Calculated properties

According to hybrid DFT (HSE06), Hf₃Rb₄S₁₄ (C2/c, no. 15) has a computed lowest direct bandgap of 2.87 eV.